{"formula": "La4NiMn2O10", "sg": "I4/mmm", "xc": "PBE+U", "formation energy from the elements [eV/atom]": -2.96}
{"formula": "ZrSn2PtS8", "sg": "C2/m", "xc": "rSCAN", "remark": "doubtful: it includes the strain energy of another functional's geometry", "formation energy from the elements [eV/atom]": -0.76}